| Compound | Symmetry | System | Theory | Remark | Result |
|---|---|---|---|---|---|
| MgO | Fm-3m | Ce on Mg's site | r²SCAN with HSE06 band edges | a further charge may be stable; not checked against measurements | most positive stable charge state 2 e |
| bilayer of α-In2Se3-type In2S3 (fourfold side down) in AbBcA CaAbC stacking | - | site order: bottom to top, uppercase = anion | HSE06-D3(BJ) on r²SCAN+rVV10 geometries | not checked against measurements; a layer's own planes slip at some shifts, so it may keep its form only by symmetry; sensitive to the layer spacing, which this method didn't relax | energy relative to AbBcA BcCaB stacking 2.05 meV per unit cell |
| amorphous Al2O3 with 7.2 OH per nm² | - | reaction OH* + EtSH → SEt* + H2O (EtSH = ethanethiol), 1.11 nm² cell, gas at 10 Pa | transition-state theory on rev-vdW-DF2//r²SCAN+rVV10 | this method missed its lab check on sticking probabilities; an unconfirmed saddle; one patch of a glass that a learned potential made; other bonds change too; the slab has a lower form; with estimated vibrations | log10[k(250 °C)/s⁻¹] for the adsorbed precursor state reacting 5.6 |
| gas-phase reaction MoEt6 + H2O → MoEt5(OH) + C2H6 | - | - | transition-state theory on ωB97M-V//PBE0-D3(BJ) | not checked against measurements; the barrier from the reactants' complex may be much higher | log10(k$_{obs}$/s⁻¹) under pseudo-first-order conditions, 100 Pa co-reactant, 200 °C -5.8; log10(k$_{obs}$/s⁻¹) under pseudo-first-order conditions, 100 Pa co-reactant, 300 °C -4.4; log10(k$_{obs}$/s⁻¹) under pseudo-first-order conditions, 100 Pa co-reactant, 400 °C -3.3 |